First-principles data

r2SCAN+rVV10 predicts that the (10-14) surface of AgAuScInO4 (R3m) has a surface energy of 1.0 J/m2.